HISS+SOC gives Al7AsSb6 in I-4m2, tetragonal a calculated band gap of 1.59 eV.
HSE06 gives Rb2MgMnF6 in P4/mmm, tetragonal (+1.5% biaxial (001) strain at constant perpendicular cell length) (remark: not the ground state) an average nearest-neighbor distance ⟨d_NN⟩ of 2.243 Å, a minimum distance from Mn to its nearest neighbors of 2.091 Å and a distance from Mn to its farthest first-shell neighbor of 2.188 Å.
HSE12s predicts that MgCdZnHgTe4 in Pmm2 (+2% uniaxial strain along [010]) has a calculated direct gap E_g,dir of 1.504 eV.
MS-PBEl gives ScCuF6 in R-3m, rhombohedral a magnetic moment of 0.25 μB/atom.
v2-sregTM predicts that Sc4AgGa2In in R-3m (at 12 GPa) has an average DOS within approximately ±0.2 eV of the Fermi level of 0.798 states/eV per atom.
r2SCAN gives Ba3SrZn2O6 in C2, monoclinic a volume per atom of 17.0 Å³ per atom.
PET-OMAD-S (machine-learned potential) gives Mg5S2SeTe2 in Cm, monoclinic a Voigt–Reuss–Hill shear modulus of 13.79 GPa, a polycrystalline Young's modulus (Hill) of 37.43 GPa, a ν (Hill average) of 0.357, a speed of sound (longitudinal, polycrystalline) of 4.418 km/s, a shear sound speed (polycrystalline) of 2.082 km/s and a Θ_D (elastic) of 232.1 K.
In experiments on YMgAl4 (MgZn2 type, P63/mmc), the density is 3.48 g/cm³ (X-ray density, X-ray diffraction). r2SCAN predicts that YMgAl4 in F-43m, cubic has an a of 7.750 Å, a theoretical density of 3.155 g/cm^3 and an average nearest-neighbor distance ⟨d_NN⟩ of 2.897 Å.
PET-OMAD-S (machine-learned potential) gives TaIrCu4 in F-43m, cubic a B_0 of 224 GPa.
MACE-MPA-0 (machine-learned potential) predicts that CoNi3Fe4 in R3m, rhombohedral has a C44 of 43.09 GPa, a ν (Hill average) of 0.367, a speed of sound (longitudinal, polycrystalline) of 5.172 km/s, a shear sound speed (polycrystalline) of 2.368 km/s and a Θ_D (elastic) of 351.1 K.
PET-OMat-S (machine-learned potential) gives Fe8Zn in I4/mmm, tetragonal a B_0 of 118 GPa.
GW (G₀W₀@HSE06) gives Na3Ba3As2Bi in P-62m, hexagonal a calculated direct gap E_g,dir of 1.654 eV.
r2SCAN predicts that InGaAl5N7 in R3m has an enthalpy of formation of -1.19 eV/atom.
Experiment gives TiO2 (anatase, I41/amd) an electron mass of 1 m_e (single crystal). HSE06 predicts that pyrite-type TiO2 in Pa-3 has an electron effective mass of 0.78 m0.
r²SCAN0 gives C2H3InClN in P21/m, monoclinic (P = 0.5 GPa) a calculated band gap of 2.00 eV.
r2SCAN predicts that Ta3NbW2Ag2 in Pmm2, orthorhombic has an average DOS within approximately ±0.2 eV of the Fermi level of 0.828 states/eV per atom.
r²SCAN+D3(BJ) gives TaPtSe4 in P2/m, monoclinic a minimum distance from Ta to its nearest neighbors of 2.559 Å and a distance from Ta to its farthest first-shell neighbor of 2.603 Å.
PBEsol predicts that Nb2C in Pnma has a volume per atom of 13.8 Å³ per atom.
MACE-MPA-0 (machine-learned potential) gives HfCSi2O8 in P3, trigonal (remark: without LO-TO splitting) a highest optical phonon frequency at Γ of 1215 cm^-1.
rev-vdW-DF2 predicts that GaAlSe3 in Cmc21 (+1% uniaxial strain along [001]) has a calculated band gap of 0.68 eV.
rev-vdW-DF2 gives TaTiVWS8 in P2/m, monoclinic a calculated band gap of 0.00 eV.
WC gives a sheet of WS2 (-0.5% biaxial strain in its plane) an E_vac − E_VBM of 5.64 eV.
r2SCAN predicts that ErAgTe2 in P-421m, tetragonal (P = 1 GPa) has a magnetic moment of 0.75 μB/atom.
r²SCAN+D3(BJ) predicts that NbW3Se6Te2 in P-6m2, hexagonal (ε_[1-100] = +0.8%, uniaxial) has an average DOS within approximately ±0.4 eV of the Fermi level of 0.253 states/eV per atom, an energy relative to the unstrained structure of 0.053 meV/atom and an axial stress under uniaxial loading (tensile positive) of 0.494 GPa.